{"compound": "O vacancy near the monoclinic-HfO₂(001)/amorphous-SiO₂ interface", "system": "0.8 Å into the monoclinic HfO2 from interface 2, at a site bonded to 2 Hf", "method": "TASK", "remark": "one site in one model; the same calculation in HSE06 missed its lab check", "ε(+2/+1) − E_VBM (monoclinic HfO₂) [eV]": 3.20, "ε(+1/0) − E_VBM (monoclinic HfO₂) [eV]": 3.79, "ε(0/-1) − E_VBM (monoclinic HfO₂) [eV]": 5.03}